Computed values

[DFT-PBEsol] CuMo3 (P2/m, No. 10): density of states within about 0.2 eV of the Fermi level = 0.786 states/eV per atom, mean Fermi velocity = 4.042 10⁵ m/s, shear modulus (Hill average) = 77.80 GPa, Young's modulus (Hill average) = 211.1 GPa, Poisson's ratio (Hill average) = 0.356, longitudinal speed of sound in a polycrystal = 5.893 km/s